Calculated properties

Formula, Space group, Functional, Calculated density [g/cm³], Average nearest-neighbor distance [angstrom], a [angstrom], Lattice constant b [angstrom], Lattice constant c [angstrom], Angle β between the conventional lattice vectors a and c [degrees]
Cr5Sr5Si6, Cm, PBEsol, 3.786, 2.454, 10.88, 10.65, 7.542, 119.6